Simulation summary

gas-phase dissociative ionization e⁻ + HNsBu2 → CH3CH2CH(CH3)NHC(CH3)CH2CH3⁺ + H + 2 e⁻, parent molecule: di-sec-butylamine by CCSD(T)//ωB97X-D3(BJ) => thermodynamic energy threshold E_thr at 0 K 8.51 eV
gas-phase ion-pair formation e⁻ + BMe3(NHMe2) → BMe2(NHMe2)⁺ + CH3⁻ + e⁻ by CCSD(T)//ωB97X-D3(BJ) (remark: not checked against measurements) => thermodynamic energy threshold E_thr at 0 K 8.32 eV